First-principles data

compound	case	method	remark	reaction energy with each species adsorbed separately [eV]
surface reaction NH$_{3}$(ads) + O(ads) → NH$_{2}$(ads) + OH(ads) on Ru(0001) bearing 11.8 preadsorbed O per nm²	1.02 nm² cell	RPBE//rev-vdW-DF2	not checked against measurements	0.99